Formula & Case & Theory & Result \\
\hline
second transition state in the aqueous cleavage of the Si-O bond of Si(OSi(OH)3)F2-OSi(OH)3 (a cluster model of SiO2) by F⁻ & 3 further explicit waters, etchant at 1 mol/L, associative path; at this point: Si-O forms & B3LYP-D4/C-PCM & Si-O bond distance (bond to the leaving group) 1.704 Å; magnitude of the imaginary wavenumber 50 cm-1; Si···O distance for the bond being formed 2.888 Å; bond angle between the attacking and departing groups 78 degrees \\
second transition state in the aqueous cleavage of the Si-O bond of Si(CH=CH2)(OH)2-OSiH3 (a cluster model of a low-k film or a silane's monolayer) by H3PO4 & 3 further explicit waters, etchant at 1 mol/L, associative path; at this point: H transfer & B3LYP-D4/C-PCM & Si-O bond distance (bond to the leaving group) 1.842 Å; magnitude of the imaginary wavenumber 408 cm-1 \\